First-principles data

According to r²SCAN+rVV10, a (001)-oriented ferroelectric PbTiO<sub>3</sub> film (P4mm) sandwiched between short-circuited iridium-terminated IrAl(001) electrodes (17-cation-layer film, TiO<sub>2</sub> termination, CsCl-structured IrAl strained to the film lattice, abrupt monodomain model, polarization pointing from the first layer to the last) (remark: not checked against measurements; the electrode is strained by up to 8.3%) has a density of states at the Fermi level in cation plane 1 of 0.16 per eV per cation, a density of states at the Fermi level in cation plane 2 of 0.014 per eV per cation, a density of states at the Fermi level in cation plane 3 of 0.0069 per eV per cation, a density of states at the Fermi level in cation plane 4 of 0.00038 per eV per cation, a density of states at the Fermi level in cation plane 5 of 0.00023 per eV per cation and a density of states at the Fermi level in cation plane 6 of 1.1e-05 per eV per cation. At the r²SCAN+rVV10 level, an MFM capacitor at V = 0 (film: Pca21 Hf<sub>0.5</sub>Zr<sub>0.5</sub>O<sub>2</sub> (001), both electrodes: Mo (110)) (8 cation planes thick, ordered alloy, bcc Mo strained to fit the film, abrupt single-domain model, polarization counted from cubic fluorite, polarized from bottom to top, with one O moved from the film's outermost layer into the electrode at the top interface, one per 79 Å², neutral cell, planes counted from the interface that the polarization points away from) (remark: not checked against measurements) shows a density of states at the Fermi level in cation plane 1 of 0.090 per eV per cation, a density of states at the Fermi level in cation plane 2 of 0.0054 per eV per cation, a density of states at the Fermi level in cation plane 3 of 0.00028 per eV per cation, a density of states at the Fermi level in cation plane 4 of 2.5e-05 per eV per cation, a density of states at the Fermi level in cation plane 5 of 6e-05 per eV per cation and a density of states at the Fermi level in cation plane 6 of 0.00072 per eV per cation. According to r²SCAN+rVV10, a shorted capacitor of wurtzite Ga0.67Sc0.33N (0001) between Mo-ended MoN(0001) electrodes (8 cation planes thick, ordered alloy with zigzag chains of the rarer cation, NiAs-type MoN strained to fit the film, single domain, planes counted from the interface that the polarization points away from) (remark: not checked against measurements; an interface reacted) has a density of states at the Fermi level in cation plane 1 of 0.099 per eV per cation, a density of states at the Fermi level in cation plane 2 of 0.020 per eV per cation, a density of states at the Fermi level in cation plane 3 of 0.0029 per eV per cation, a density of states at the Fermi level in cation plane 4 of 0.00065 per eV per cation, a density of states at the Fermi level in cation plane 5 of 0.00030 per eV per cation and a density of states at the Fermi level in cation plane 6 of 0.0014 per eV per cation. According to r²SCAN+rVV10, a shorted capacitor of tetragonal (P4mm) PbTiO3 (001) between Pt(001) electrodes (17 cation planes thick, ending in TiO2, fcc Pt strained to fit the film, abrupt single-domain model, with Nb in place of all the outermost cations at its top interface, polarized toward the top interface, planes counted from the interface that the polarization points away from) (remark: not checked against measurements) has a density of states at the Fermi level in cation plane 1 of 0.041 per eV per cation, a density of states at the Fermi level in cation plane 2 of 0.0033 per eV per cation, a density of states at the Fermi level in cation plane 3 of 0.00089 per eV per cation, a density of states at the Fermi level in cation plane 4 of 0.00011 per eV per cation, a density of states at the Fermi level in cation plane 5 of 2.3e-05 per eV per cation and a density of states at the Fermi level in cation plane 6 of 1e-05 per eV per cation. At the r²SCAN+rVV10 level, a (001)-oriented ferroelectric BaTiO<sub>3</sub> film (P4mm) sandwiched between short-circuited cobalt-terminated CoAl(001) electrodes (16 cation planes thick, ending in TiO2 below and BaO above, CsCl-type CoAl strained to fit the film, abrupt single-domain model, polarized toward the top interface, planes counted from the interface that the polarization points away from) (remark: not checked against measurements) shows a density of states at the Fermi level in cation plane 1 of 0.19 per eV per cation, a density of states at the Fermi level in cation plane 2 of 0.0073 per eV per cation, a density of states at the Fermi level in cation plane 3 of 0.016 per eV per cation, a density of states at the Fermi level in cation plane 4 of 0.00024 per eV per cation, a density of states at the Fermi level in cation plane 5 of 0.0016 per eV per cation and a density of states at the Fermi level in cation plane 6 of 2.2e-05 per eV per cation. At the r²SCAN+rVV10 level, a shorted capacitor of polar (Pca21) HfO2 (111) between N-ended VN(111) electrodes (6 cation planes thick, rock-salt VN strained to fit the film, abrupt single-domain model, polarization counted from cubic fluorite, planes counted from the interface that the polarization points away from) (remark: not checked against measurements; the electrode is strained by up to 7.3%; an electrode reconstructed) shows a density of states at the Fermi level in cation plane 1 of 0.014 per eV per cation, a density of states at the Fermi level in cation plane 2 of 0.0011 per eV per cation, a density of states at the Fermi level in cation plane 3 of 5.1e-05 per eV per cation, a density of states at the Fermi level in cation plane 4 of 2.6e-05 per eV per cation, a density of states at the Fermi level in cation plane 5 of 0.00069 per eV per cation and a density of states at the Fermi level in cation plane 6 of 0.013 per eV per cation. According to r²SCAN+rVV10, an MFM capacitor at V = 0 (film: Pca21 ZrO<sub>2</sub> (001), both electrodes: Mo (110)) (6 cation planes thick, bcc Mo strained to fit the film, abrupt single-domain model, polarization counted from cubic fluorite, planes counted from the interface that the polarization points away from) (remark: not checked against measurements) has a density of states at the Fermi level in cation plane 1 of 0.090 per eV per cation, a density of states at the Fermi level in cation plane 2 of 0.0055 per eV per cation, a density of states at the Fermi level in cation plane 3 of 0.00034 per eV per cation, a density of states at the Fermi level in cation plane 4 of 0.00065 per eV per cation, a density of states at the Fermi level in cation plane 5 of 0.0077 per eV per cation and a density of states at the Fermi level in cation plane 6 of 0.15 per eV per cation. According to r²SCAN+rVV10, an MFM capacitor of tetragonal (P4mm) KNbO<sub>3</sub> (001) with its VN(001) top and bottom electrodes shorted (17 cation planes thick, ending in KO, rock-salt VN strained to fit the film, abrupt single-domain model, polarity named as it started, planes counted from the interface that the polarization points away from) (remark: not checked against measurements; the film lost most of its polarization as it relaxed) has a density of states at the Fermi level in cation plane 1 of 0.034 per eV per cation, a density of states at the Fermi level in cation plane 2 of 0.35 per eV per cation, a density of states at the Fermi level in cation plane 3 of 0.0048 per eV per cation, a density of states at the Fermi level in cation plane 4 of 0.52 per eV per cation, a density of states at the Fermi level in cation plane 5 of 0.0069 per eV per cation and a density of states at the Fermi level in cation plane 6 of 0.57 per eV per cation. According to r²SCAN+rVV10, a (001)-oriented SrNbO<sub>3</sub>/P4mm-PbZr<sub>0.5</sub>Ti<sub>0.5</sub>O<sub>3</sub>/SrNbO<sub>3</sub> heterostructure with NbO<sub>2</sub>-terminated electrodes under short-circuit boundary conditions (17 cation planes thick, ending in PbO, ordered alloy, cubic perovskite SrNbO3 strained to fit the film, abrupt single-domain model, planes counted from the interface that the polarization points away from) (remark: not checked against measurements) has a density of states at the Fermi level in cation plane 1 of 0.0060 per eV per cation, a density of states at the Fermi level in cation plane 2 of 0.066 per eV per cation, a density of states at the Fermi level in cation plane 3 of 0.0025 per eV per cation, a density of states at the Fermi level in cation plane 4 of 0.068 per eV per cation, a density of states at the Fermi level in cation plane 5 of 0.0032 per eV per cation and a density of states at the Fermi level in cation plane 6 of 0.099 per eV per cation. At the r²SCAN+rVV10 level, a wurtzite Al<sub>0.67</sub>Sc<sub>0.33</sub>N(0001) film sandwiched between N-terminated HfN(111) electrodes under short-circuit conditions (single-domain ordered alloy film of 8 cation planes, less abundant cation in zigzag chains, atomically sharp contacts to rock-salt HfN strained to the film, first plane at the interface P points away from) (remark: not checked against measurements; an electrode reconstructed) shows a density of states at the Fermi level in cation plane 1 of 2.3e-05 per eV per cation, a density of states at the Fermi level in cation plane 2 of 2.3e-06 per eV per cation, a density of states at the Fermi level in cation plane 3 of 5.4e-07 per eV per cation, a density of states at the Fermi level in cation plane 4 of 6.9e-07 per eV per cation, a density of states at the Fermi level in cation plane 5 of 3.7e-06 per eV per cation and a density of states at the Fermi level in cation plane 6 of 2.3e-05 per eV per cation. According to r²SCAN+rVV10, an MFM capacitor at V = 0 (film: Pca21 ZrO<sub>2</sub> (001), both electrodes: W (110)) (8 cation planes thick, bcc W strained to fit the film, abrupt single-domain model, polarization counted from cubic fluorite, planes counted from the interface that the polarization points away from) (remark: not checked against measurements) has a density of states at the Fermi level in cation plane 1 of 0.089 per eV per cation, a density of states at the Fermi level in cation plane 2 of 0.0054 per eV per cation, a density of states at the Fermi level in cation plane 3 of 0.00025 per eV per cation, a density of states at the Fermi level in cation plane 4 of 2e-05 per eV per cation, a density of states at the Fermi level in cation plane 5 of 4.7e-05 per eV per cation and a density of states at the Fermi level in cation plane 6 of 0.00056 per eV per cation. At the r²SCAN+rVV10 level, a short-circuited capacitor of tetragonal P42/nmc Hf<sub>0.5</sub>Zr<sub>0.5</sub>O<sub>2</sub>(100) with Ti-terminated TiN(111) electrodes (8 cation planes thick, ordered alloy, clamped to the polar phase's lattice, pseudocubic indices, fourfold axis in the plane along the polar phase's long axis, rock-salt TiN strained to fit the film, abrupt single-domain model, planes counted from an interface, mean of both sides) (remark: not checked against measurements) shows a density of states at the Fermi level in cation plane 1 of 0.325 per eV per cation, a density of states at the Fermi level in cation plane 2 of 0.0335 per eV per cation, a density of states at the Fermi level in cation plane 3 of 0.0033 per eV per cation and a density of states at the Fermi level in cation plane 4 of 0.000385 per eV per cation.